First-principles data

SrGe$_{2}$Br$_{5}$Cl in Cm was studied in HSE06 (remark: doubtful: it includes the strain energy of another functional's geometry), where its ΔH$_{f}$ equals -1.19 eV per atom.
Au2In2SnSb in P-4m2 was studied in HSE06, where its ΔH$_{f}$ equals -0.13 eV per atom.